Q: What does PBEsol (partly with r2SCAN force constants) + T-matrix and Boltzmann transport give for Er(Ga) in gallium antimonide (GaSb) (neutral, Er relaxed off the site, like an interstitial beside a vacancy) (remark: the same calculation in r2SCAN missed its lab check; from a small supercell, whose images affect the defect strongly; the host's gap nearly or wholly closes in this functional)?
A: The defect concentration giving ΔκL/κL,0 = −10% at room temperature is 1.1e+18 per cm³ and the defect concentration giving ΔκL/κL,0 = −50% at room temperature is 2.6e+19 per cm³.

Q: What does hybrid DFT (HSE06) give for oxygen vacancy near the a-ZrO2/a-Al2O3 interface (1.9 Å into the amorphous Al2O3 from interface 1, at a site bonded to 3 Al, Fermi level at the VBM of amorphous ZrO2, against O2 molecules) (remark: one site in one model; includes a wider rearrangement of the stack; not checked against measurements)?
A: The ΔEf, charge state +1 is 3.23 eV.

Q: What does DFT (r2SCAN) give for an O atom (bonded to 1 In and 3 Ga; 3.35 Å from the defect) at interstitial H (charge -1; as H on metal; nearest metals In at 1.7 Å, In at 2.7 Å, In at 2.9 Å, In at 3.3 Å and In at 3.4 Å) in a-In-Ga-O (cation ratio In:Ga = 2:1) (remark: not checked against measurements; a learned potential made the glass; usually not the lowest form at this charge; includes a lasting rearrangement of the glass; without the cell's charged background, about 0.2 eV higher per unit of positive charge; with the core hole its sign may differ)?
A: The initial-state O 1s core-level binding energy shift relative to the O average in the defect-free film is 0.74 eV and the initial-state O 1s core-level binding energy shift relative to the same atom in the defect-free structure is 0.02 eV.

Q: What does DFT (LDA) give for wurtzite GaN with 16.7% Ca and 16.7% Hf on the cation sublattice ((0001) film at 0% biaxial strain, one quasi-random Ga32Ca8Hf8N48 cell, lowest unconstrained path found for polarization reversal in 48 formula units) (remark: not checked against measurements)?
A: The transition-state energy for polarization switching, relative to the initial polar state is 82.1 meV per formula unit.

Q: What does BEEF-vdW on rescaled rev-vdW-DF2 geometries give for out-diffusion of N toward the Si-terminated hexagonal MoSi2(10-11) surface (the most weakly bound atom of an adsorbed layer of 5.6 N atoms/nm² (4 per cell), with the others left on the surface, from its most stable site up to 2.15 Å deep to that on the surface) (remark: not checked against measurements; the layer reconstructs the surface, and other reconstructions may be lower; metastable, as a structure with another adatom moved lies lower; a whole plane shifted sideways, so it may depend on the slab's size; a lower route may have been missed; the saddle leads to a state with another adatom moved; not the effective barrier, as the route passes a lower minimum that would trap the atom)?
A: The ETS − EIS without zero-point energy is 0.43 eV.

Task: estimate the rev-vdW-DF2 result for the band of the O-H stretch of hydrogen-bonded OH bonded to Si (the higher in wavenumber of 2 such; one mode per cell) at the reacting site after the step Ge-O-H* + Hf(NMe2)4 → Ge-O-Hf(NMe2)3* + HNMe2 (earlier: GeCl4 binds at O-H and loses Cl as HCl, then H2O replaces the grafted group's Cl with OH, releasing HCl (three times)) on (101) surface of α-cristobalite SiO2 with 4.9 Q³ silanols/nm² (1.6 nm² cell) (remark: the product may have lower forms).
Answer: average bond length for the stretching mode 0.991 Å

Task: estimate the HSE06 on r2SCAN geometries result for a Zn atom (bonded to 5 O; 2.43 Å from the defect) at interstitial H (charge -1; as a hydroxyl; nearest metals Ga at 2.4 Å, Zn at 2.4 Å, In at 2.7 Å, Ga at 3.0 Å and Ga at 3.0 Å) in amorphous indium gallium zinc oxide with an atomic ratio of In:Ga:Zn = 1:3:2 (remark: such values missed their lab check; a learned potential made the glass; metals trap two of the electrons, and in HSE06 such forms are almost never as stable as charge +1).
Answer: nuclear quadrupole coupling constant C_Q of ⁶⁷Zn 15.9 MHz

Q: What does hybrid DFT (HSE06) give for interstitial S in wurtzite ZnO (P63mc) (in the lowest form on its migration path) (remark: a rival form or path lies close; not checked against measurements)?
A: The lowest principal elastic dipole moment at charge 0 (positive sign: defect expands the lattice) is 14.8 eV, the intermediate eigenvalue of the elastic dipole tensor in charge state 0 (positive for lattice expansion) is 15.8 eV and the maximum eigenvalue of the elastic dipole tensor Pij for q = 0 (positive = expansive) is 19.2 eV.

Q: What does CCSD(T)//PBE0-D3(BJ) give for the gas-phase reaction IrI3 → IrI2 + I (remark: not checked against measurements; the program warned about an electronic state; a ground state's spin is unsure; spin-orbit coupling is treated only roughly)?
A: The molar reaction enthalpy at 298 K is 164.7 kJ mol⁻¹.

Q: What does r2SCAN+rVV10 give for SiMe3(NHSiMe3) adsorbed on hydroxylated monoclinic HfO2(001), with 7.6 bridging OH per nm² (coverage 0.95 per nm², intact)?
A: The energy cost of deforming the surface to its adsorbed geometry is 0.10 eV, the adsorbate preparation energy is 0.11 eV, the ΔE_int of the deformed adsorbate and slab is -1.22 eV and the E_ads,nl (nonlocal dispersion part of the adsorption energy) is -0.63 eV.

Task: estimate the HSE06 on r2SCAN geometries result for an O atom (bonded to 1 In and 2 Zn; 3.82 Å from the defect) at an O vacancy holding two H (charge +2; as one H on metal and a hydroxyl; the missing O was bonded to 3 In and 1 Zn; nearest metals Zn at 1.8 Å, In at 2.2 Å, In at 2.3 Å, In at 2.8 Å and In at 3.0 Å) in a-In-Zn-O (cation ratio In:Zn = 1:1) (remark: such values missed their lab check; a learned potential made the glass).
Answer: ¹⁷O quadrupolar coupling constant C_Q 3.52 MHz

Q: What does r2SCAN ΔSCF on HSE06 geometries give for an In atom (bonded to 5 O at 2.03 to 2.15 Å; 2.8 Å from the defect's centre; 4.7 Å into the amorphous InGaZnO4 from the interface) at interstitial H (charge +1; 5.8 Å into the amorphous InGaZnO4 from the interface) in a stack of amorphous HfO2 on amorphous InGaZnO4 (remark: atoms' shifts narrowly missed their lab check; one small model of the interface)?
A: The In 3d binding energy shift relative to the average inside the defect-free amorphous InGaZnO4 is 0.55 eV.

Task: estimate the optB88-vdW on rev-vdW-DF2 geometries result for an ordered monolayer of the alkyne C8H6 (R-C≡CH → RCC* + ½ H2, R = phenyl) on clean Au(111) (3.43 molecules per nm², 1 per cell) (remark: not checked against measurements; noisy by about 0.05 eV; without the herringbone reconstruction).
Answer: φ (uncoated substrate) 5.49 eV

Task: estimate the HSE06 on r2SCAN geometries result for an O atom (bonded to 2 In and 1 Ga at 1.81 to 2.17 Å) in amorphous indium gallium zinc oxide with an atomic ratio of In:Ga:Zn = 2:1:1 (defect-free, quenched sample 8) (remark: such values missed their lab check; a learned potential made the glass).
Answer: ¹⁷O quadrupolar coupling constant C_Q 4.91 MHz

Task: estimate the r2SCAN+rVV10 result for a 3-atom Fe cluster on bare rutile TiO2(110) (unreacted with the surface) (remark: this method missed its lab check; depends on the slab's thickness).
Answer: heaped or upright form energy, taken relative to the flat-lying form 0.77 eV

Q: What does ωB97M-V//ωB97X-D3(BJ) give for the gas-phase dissociative ionization e⁻ + MgPhCl → MgCl⁺ + Ph + 2 e⁻ (remark: not checked against measurements)?
A: The 0 K thermochemical threshold energy is 10.79 eV.